Computed values

Q: What does r2SCAN+rVV10 give for HfCl4 adsorbed on amorphous SiO2 with 2.1 OSiMe3 and 2.1 OH per nm² (coverage 0.69 per nm², intact) (remark: not checked against measurements; distant slab atoms move, so it may depend on the cell's size; one small patch, and a learned potential made the glass; the surface is metastable, as it has a lower form)?
A: The Ead (negative values indicate attraction to the surface) is -1.42 eV.

Q: What does LDA give for wurtzite AlN with 16.7% In on the cation sublattice ((0001) layer biaxially strained by 0%, one Al₄₀In₈N₄₈ quasirandom cell, no configurational averaging) (remark: the same calculation in r2SCAN+rVV10 missed its lab check)?
A: The k_t² is 6.2 %.

Task: estimate the r2SCAN result for a Zn atom (bonded to 4 O; 3.66 Å from the defect) at interstitial H (charge -1; as a hydroxyl; nearest metals Zn at 2.2 Å, Zn at 2.7 Å, In at 2.7 Å, Zn at 2.7 Å and Zn at 2.8 Å) in amorphous In-Ga-Zn oxide (In:Ga:Zn = 1:1:4) (remark: such values missed their lab check; a learned potential made the glass; it may ionize in a larger cell; metals trap two of the electrons, and in HSE06 such forms are almost never as stable as charge +1).
Answer: ⁶⁷Zn NMR quadrupolar coupling parameter C_Q -25.2 MHz and ηQ 0.69

Q: What does ωB97X-D3(BJ) give for gaseous Hacac⁺ (doublet, cation of: acetylacetone (enol))?
A: The R_O–H is 1.063 Å.